DFT results

Within rev-vdW-DF2, an adlayer of acac on Ru(0001) (1.02 nm² cell, acac: acetylacetonate) (remark: not checked against measurements; a forced packing, past saturation) is found to have a coverage-dependent average formation energy per adsorbate, θ = 5.9 nm⁻², relative to CH<sub>4</sub>, H<sub>2</sub>O and H<sub>2</sub> in the gas phase of 5.41 eV.

Within RPBE//rev-vdW-DF2, Mo(111) with an adlayer of N atoms (A = 1.2 nm²) (remark: the surface itself rearranges) is found to have an E<sub>f</sub> per adsorbate at 8.3 nm⁻² (average, referenced to N<sub>2</sub>(g)) of -1.04 eV, an E<sub>f</sub> per adsorbate at 11.6 nm⁻² (average, referenced to N<sub>2</sub>(g)) of -0.84 eV, an E<sub>f</sub> per adsorbate at 14.1 nm⁻² (average, referenced to N<sub>2</sub>(g)) of -0.70 eV, an E<sub>f</sub> per adsorbate at 17.5 nm⁻² (average, referenced to N<sub>2</sub>(g)) of -0.49 eV, an E<sub>f</sub> per adsorbate at 19.1 nm⁻² (average, referenced to N<sub>2</sub>(g)) of -0.40 eV and an E<sub>f</sub> per adsorbate at 20.0 nm⁻² (average, referenced to N<sub>2</sub>(g)) of -0.34 eV.

adsorbed SiCl on the Si-terminated (112) surface of tetragonal MoSi<sub>2</sub> (A = 1.24 nm²) was studied in RPBE//rev-vdW-DF2 (remark: not checked against measurements; the surface itself rearranges), where its coverage-dependent average formation energy per adsorbate, θ = 3.2 nm⁻², relative to SiH<sub>4</sub>, HCl and H<sub>2</sub> in the gas phase equals -0.80 eV and its coverage-dependent average formation energy per adsorbate, θ = 8.1 nm⁻², relative to SiH<sub>4</sub>, HCl and H<sub>2</sub> in the gas phase equals -0.54 eV.